GFN1-xTB (tight binding) gives monoclinic silver lead bromide (Ag2PbBr4) (C2/m) (+1.5% biaxial strain in the (010) plane) (remark: doubtful: it relaxed to a cell whose proportions differ from the given one's by over 8%; without LO-TO splitting) a highest zone-center phonon frequency of 176 cm⁻¹.